Calculated properties

* CaMg5InGa (C2/c): rMS-RPBEl formation energy -0.2 eV/atom